Simulation summary

H-terminated Si(001)-(2×1) except at the reaction site, reaction GeH3CH3(g) → GeH2CH3* + H* (dissociative adsorption) at the two atoms of one dimer (bare Si and bare Si), 2.36 nm² simulation cell by HSE06-D3(BJ)//r²SCAN+rVV10 (remark: r2SCAN+rVV10 missed its lab check on barriers) => barrier height referenced to the adsorbed state 0.28 eV, apparent barrier referenced to separated reactants -0.35 eV, reverse activation energy 2.33 eV
α-cristobalite SiO2(101) with 4.9 single Si-OH groups per nm², reaction O-Hf(MeCp)2(OMe)* + H2O → O-Hf(MeCp)(OH)(OMe)* + MeCpH (co-reactant's ligand exchange; following O-H* + Hf(MeCp)2Me(OMe) → O-Hf(MeCp)2(OMe)* + CH4; the grafted Hf is bonded to one O of the surface), 1.63 nm² simulation cell by r²SCAN+rVV10 (remark: this method missed its lab check on barriers; a higher saddle may lie on the way) => barrier height referenced to the adsorbed state 1.17 eV, apparent barrier referenced to separated reactants 0.41 eV, E_a,rev (from adsorbed products) 0.75 eV, overall reaction barrier, maximum energy rise from any state to a subsequent state, including product desorption 1.17 eV
amorphous Si3N4 with F and NH surface densities of 4.3 and 4.3 nm⁻², respectively, reaction Mo(CO)6 → MoC6O6* (in which the surface's Si-N bond parts), 1.16 nm² periodic slab model by HSE06-D3(BJ)//r²SCAN+rVV10 (remark: r2SCAN+rVV10 missed its lab check on barriers; its edge-sharing tetrahedra may be unusually reactive; one patch of a glass that a learned potential made; the slab has a lower form) => surface reaction barrier starting from the adsorbed state 2.06 eV, transition-state energy referenced to the reactants at infinite separation 1.37 eV